Task: estimate the PET-MAD-S 1.6 (machine-learned potential) result for a neutral S vacancy (site 7 of 8) in a sheet of SnTiNb2S8 (36-atom cell, from the pure elements).
Answer: defect formation enthalpy ΔH_f 1.72 eV

Q: What does HSE06 give for a (001) film of Ca3Mg2In2 (about 10 Å thick (on the ordered crystal's own axes), with Sr for the outermost Ca)?
A: The density of states within about 0.2 eV of the Fermi energy is 0.500 states/eV per atom.

Q: What does r2SCAN give for the (110) surface of Y5Bi4Te (I4/m) (13.9 Å film)?
A: The mean nearest-neighbor separation is 3.040 angstrom, the film thickness (nucleus to nucleus) is 13.00 angstrom and the minimum interatomic distance is 2.943 angstrom.

Q: What does HSE06 give for CoCu8 (I4/mmm)?
A: The density of states within about 0.2 eV of the Fermi energy is 0.237 states/eV per atom, the spin polarization near the Fermi level is -4.14 % and the largest atomic spin magnetic moment is 1.972 Bohr magnetons.

Task: estimate the rVV10 result for a sheet of thallium oxychloride (TlOCl) (#59) (3L).
Answer: energy of cleavage 0.28 J/m²

Q: What does optB86b-vdW give for a sheet of GeGaSbSe (#156) (2L) (remark: doubtful)?
A: The VBM depth below vacuum is 5.14 eV.

Q: What does AM05 give for Ti₃MoZn₂ (#65)?
A: The density of states within about 0.4 eV of the Fermi energy is 0.839 states/eV per atom.

Q: What does mBEEF give for a substitutional Ti impurity at the Hg site (TiHg) in tiemannite (mercury selenide) (substituted fraction x = 1/16) (remark: doubtful: it includes the strain energy of another functional's geometry)?
A: The ΔE_sub is -1.35 eV.

Q: What does HISS give for neutral antisite Ni on the Ir sublattice (NiIr) (next to 9 Ir and 3 Ni) in Ir₃Ni (#187) (36-atom simulation cell)?
A: The density of states within about 0.4 eV of the Fermi energy is 0.815 states/eV per atom.

Task: estimate the TM result for B substituting for C (site 1 of 2) in Ti4AlC3 (P63/mmc) (16.7% B).
Answer: density of states within about 0.4 eV of the Fermi energy 0.374 states/eV per atom

Q: What does PBEsol give for I substituting for Cl (10-fold site) in BaSrCl4 (R-3m) (1 in 16)?
A: The ΔE_sub is 1.33 eV.

Task: estimate the HSE06 result for the (100) surface of SrTcO3 (C2/m) (6.1 Å film).
Answer: electron affinity (EA) 1.99 eV

Task: estimate the PBEsol result for BaCuSnSb (#63) (remark: without LO-TO splitting).
Answer: top zone-centre optical mode 178 cm⁻¹

Task: estimate the MACE-MPA-0 (machine-learned potential) result for a neutral Li interstitial in Pt4SSe7 (P3m1) (36-atom cell, from the pure elements) (remark: doubtful: it includes the strain energy of another functional's geometry).
Answer: defect formation enthalpy ΔH_f -1.02 eV

Q: What does r2SCAN give for AuCuSnBi (#156)?
A: The volume per atom is 22.2 Å3/atom.

Task: estimate the r2SCAN result for CoPd₃Ni₄ (#139).
Answer: density of states within about 0.2 eV of the Fermi energy 1.027 states/eV per atom, spin polarization near the Fermi level -74.71 % and largest atomic spin magnetic moment 2.191 Bohr magnetons

Task: estimate the r2SCAN+D3(BJ) result for a substitutional Tl impurity at the Hg site (TlHg) in Cs₂K₂HgSb₂ (#166) (substituted fraction x = 1/4).
Answer: net spin magnetisation per cell 0.926 Bohr magnetons and largest atomic spin magnetic moment 0.088 Bohr magnetons

Q: What does r2SCAN give for Ga₂Al₃As₂Sb₃ (#160)?
A: The volume per atom is 26.7 Å3/atom.

Task: estimate the MACE-MPA-0 (machine-learned potential) result for a (010)-oriented GeSiN₂O surface (#9) (8.5 Å thick film).
Answer: surface energy 1.67 J/m²

Task: estimate the SCAN result for a neutral native Na interstitial (Naᵢ) in CsRbNa₂Se₂ (#99) (24-atom supercell, referenced to the pure elements) (remark: doubtful: it includes the strain energy of another functional's geometry).
Answer: defect formation enthalpy ΔH_f 2.08 eV

Task: estimate the HSE06 result for a (100)-oriented La₃Zn₂Ga surface (#65) (7.8 Å thick film) (remark: doubtful: it includes the strain energy of another functional's geometry).
Answer: surface energy 0.83 J/m²

Q: What does HSE06 give for neutral antisite Ga on the Al sublattice (GaAl) (site 2 of 3) in Ga₃Al₃PAs₅ (#1) (24-atom supercell, referenced to the pure elements) (remark: doubtful: it includes the strain energy of another functional's geometry)?
A: The defect formation enthalpy ΔH_f is 0.33 eV.

Q: What does PBEsol give for TaNb₄Se₂S₂ (#12)?
A: The E_f is -0.88 eV/atom.

Q: What does r2SCAN give for a substitutional Bi impurity at the Si site (BiSi) in Li₂CdSiO₄ (#31) (substituted fraction x = 1/4)?
A: The calculated width of the largest electronic gap close to E_F is 1.375 eV and the calculated ε(lowest unoccupied) − ε(highest occupied) is 0.439 eV.